[r2SCAN] scheelite-type CaMoO4 in I41/a, (101) surface: surface energy γ = 0.68 J/m2
[r²SCAN+rVV10] trigonal BiInTe (bismuth indium telluride) in P-3m1, #164, (10-13)-oriented surface (remark: perhaps lowered by a distortion): surface energy γ = 0.48 J/m2
[r2SCAN] rhombohedral Al2CN2Ti5 in R-3m, #166, (10-11)-oriented surface: surface energy γ = 2.13 J/m2
[r2SCAN] cubic intermetallic Nb6InBi in Pm-3, #200, (211)-oriented surface: surface energy γ = 1.81 J/m2
[r2SCAN] orthorhombic Y2Al3Si (yttrium aluminum silicide) in Pmm2, #25, (110)-oriented surface: surface energy γ = 1.23 J/m2
[r²SCAN+U] rhombohedral CdNiFe4O8 (cadmium nickel iron oxide) in R3m, #160, (11-20)-oriented surface: surface energy γ = 1.30 J/m2
[r2SCAN] half-Heusler IrSbZr, (331)-oriented surface (remark: may be polar): surface energy γ = 1.89 J/m2
[r2SCAN] orthorhombic intermetallic TiRh2Sn2 in Pmmn, #59, (010)-oriented surface: surface energy γ = 1.31 J/m2
[r2SCAN] triclinic FeGeSi30 in P1, #1, (101)-oriented surface, spin-paired calculation (remark: may be polar): surface energy γ = 1.49 J/m2
[r2SCAN] cubic Ti6ZnSb (titanium zinc antimonide) in Pm-3, #200, (312)-oriented surface: surface energy γ = 1.79 J/m2
[r²SCAN+U+rVV10] orthorhombic MgO4Se in Cmcm, #63, (111)-oriented surface: surface energy γ = 0.79 J/m2
[r2SCAN] cubic La3Au3Sb4 (lanthanum gold antimonide) in I-43d, #220, (310)-oriented surface (remark: may be polar): surface energy γ = 0.94 J/m2
[r2SCAN] rhombohedral intermetallic U2ScNi9 in R3m, #160, (10-11)-oriented surface: surface energy γ = 2.10 J/m2
[r2SCAN] tetragonal Ca2Pd3AuSi4 (calcium palladium gold silicide) in P-4m2, #115, (113)-oriented surface: surface energy γ = 1.16 J/m2
[r2SCAN] monoclinic CSb31Si16Zn16 in C2, #5, (20-1)-oriented surface: surface energy γ = 0.68 J/m2
[r²SCAN+rVV10] monoclinic N9PS in P21/c, #14, (001)-oriented surface: surface energy γ = 0.13 J/m2
[r2SCAN] cubic intermetallic CaSn3 in Pm-3m, #221, (221)-oriented surface: surface energy γ = 0.52 J/m2
[r2SCAN] tetragonal Zr4In2N (zirconium indium nitride) in I41/amd, #141, (001)-oriented surface: surface energy γ = 1.18 J/m2
[r2SCAN] trigonal La8O48Sb8SiTi7 in P312, #149, (10-11)-oriented surface: surface energy γ = 0.99 J/m2
[r2SCAN] monoclinic intermetallic MgAg6Al3 in P21/m, #11, (31-1)-oriented surface: surface energy γ = 0.85 J/m2
[r²SCAN+rVV10] AgCdInS3 in C222, (031) surface: surface energy γ = 0.58 J/m2
[r2SCAN] Mn3FeSi4 in R3, (0001) surface: surface energy γ = 2.06 J/m2
[r2SCAN] orthorhombic CFe2GdSi in Cmcm, #63, (111)-oriented surface: surface energy γ = 2.03 J/m2
[r2SCAN] Mn2Fe5Al in I4/mmm, (100) surface: surface energy γ = 2.14 J/m2